Calculated properties

| Formula | System | Method | Remark | Ionisation energy (from the bulk band edge, polarization's positive face) [eV] | Ionisation energy (from the bulk band edge, polarization's negative face) [eV] |
|---|---|---|---|---|---|
| a free-standing (011) film of 8 cation layers cut from polar orthorhombic (Pca21) Hf0.5Zr0.5O2 | polar axis c, Hf and Zr in alternate planes, bare | r2SCAN+rVV10 | the same calculation in HSE06 missed its lab check; it may have no barrier to the lower form; only metastable; the k-mesh can miss a band edge | 5.38 | 7.12 |